Calculated properties

Formula & Space group & Functional & Magnetic moment per atom [μB/atom] \\
\hline
GaGeNi$_{2}$Zn & P3m1 & DFT (r2SCAN) & 0.0 \\
HgS & Pa$\bar{3}$ & DFT-PBE & 0.0 \\